HSE06 run on Cs₂PdPt₂Se₄ (Fmmm) finished: calculated smallest valence-to-conduction band separation at the same k-point = 1.60 eV
r2SCAN run on PtRhSiY (Cmcm) finished: enthalpy of formation = -1.30 eV atom⁻¹
r2SCAN+rVV10 run on Y(OH)₃·H₂O (Pc) finished: total magnetic moment per atom = 0.00 μB/atom
r2SCAN+rVV10 run on Ba₂O₆RuSc (Fm3̄m) finished: V/N = 13.4 Å³/atom